First-principles data

## Zr₃Ni [P4/mmm]
DFT (r2SCAN) results
imaginary part of the interband dielectric function at 3 eV: 15
imaginary part of the interband dielectric function at 5 eV: 9.4

## La₃Pd₂₀Ge₆ [Fm3̄m]
DFT (r2SCAN) results
imaginary part of the interband dielectric function at 3 eV: 13
imaginary part of the interband dielectric function at 5 eV: 6.9

## IrCuAg [P4/nmm]
DFT (r2SCAN) results
imaginary part of the interband dielectric function at 0.5 eV: 69
imaginary part of the interband dielectric function at 0.75 eV: 65
imaginary part of the interband dielectric function at 1 eV: 55
imaginary part of the interband dielectric function at 1.25 eV: 53
imaginary part of the interband dielectric function at 1.5 eV: 47
imaginary part of the interband dielectric function at 2 eV: 25

## Li₂IrGa [F4̄3m]
DFT (r2SCAN) results
imaginary part of the interband dielectric function at 3 eV: 8.7
imaginary part of the interband dielectric function at 5 eV: 3.3